According to PET-OMat-S (machine-learned potential), Ni7Ge2Si (I4/mmm) (remark: without LO-TO splitting) has a highest zone-center phonon of 322 cm-1.

At the PBEsol level, Hf6CuZn5 (Immm) (remark: without LO-TO splitting) shows a highest zone-center phonon of 206 cm-1.

At the Stillinger-Weber (force field) level, monoclinic Cd6SSe4Te (C2) (remark: without LO-TO splitting) shows a highest zone-center phonon of 342 cm-1.

At the PET-OMat-S (machine-learned potential) level, monoclinic Ti5NbC6 (C2/m) (remark: without LO-TO splitting) shows a highest zone-center phonon of 721 cm-1.

At the PBEsol level, MgScNi (P-62m) (remark: without LO-TO splitting) shows a highest zone-center phonon of 328 cm-1.

According to PBEsol, GdCu2Ge2 (I4/mmm) (remark: without LO-TO splitting) has a highest zone-center phonon of 266 cm-1.

At the PBEsol level, tetragonal MoAgLiO4 (I-4) (remark: without LO-TO splitting) shows a highest zone-center phonon of 870 cm-1.

At the PBEsol level, hexagonal AlTi4GeN2 (P-6m2) (remark: without LO-TO splitting) shows a highest zone-center phonon of 609 cm-1.

At the PET-MAD-S 1.6 (machine-learned potential) level, YInV2O8 (I-4m2) (remark: without LO-TO splitting) shows a highest zone-center phonon of 926 cm-1.

At the r2SCAN level, tetragonal Fe3MnHf4 (P4/mmm) (remark: without LO-TO splitting) shows a highest zone-center phonon of 258 cm-1.

At the MACE-MPA-0 (machine-learned potential) level, hexagonal Cu2NiCo (P-6m2) (remark: without LO-TO splitting) shows a highest zone-center phonon of 249 cm-1.

According to EAM (force field), orthorhombic NiPt3Co4 (Immm) (remark: without LO-TO splitting) has a highest zone-center phonon of 264 cm-1.